{"formula": "hydroxyl-terminated α-Al2O3(0001) with 15.3 bridging OH groups per nm²", "case": "etch step *Al + *OH + HF(g) + H2O(g) → *Al-F + H2O(g) + H2O(g) (HF turning OH into H2O, with H2O as the proton's relay), 1.37 nm² surface cell", "xc": "HSE06-D3(BJ)//r2SCAN+rVV10", "remark": "not checked against measurements; a better way to the gas may need less; a surface atom is also pulled from its site", "desorption energy of the two gaseous products together [eV]": 1.84}
{"formula": "α-cristobalite SiO2(101) with mixed OSiMe3/OH termination (2.4 and 2.4 nm⁻², respectively)", "case": "etch step (*O)Si(CH3)3 + HF(g) + MeOH(g) → (*O)SiF(CH3)2 + CH3OH(g) + CH4(g) (HF replacing CH3, with MeOH as the proton's relay), 1.63 nm² surface cell", "xc": "ωB97M-V//r2SCAN+rVV10 with a CCSD(T) cluster correction", "remark": "not checked against measurements; a better way to the gas may need less", "desorption energy of the two gaseous products together [eV]": 0.93}